| compound | space group | system | theory | vacuum work function [eV] |
|---|---|---|---|---|
| (11-20) trigonal GaZnAg surface | P3m1, trigonal | 8.8 Å thick | HSE | 4.23 |